First-principles data

Within r2SCAN, Cd2MnS3 (space group Cm) is found to have an average volume per atom of 24.1 A^3/atom.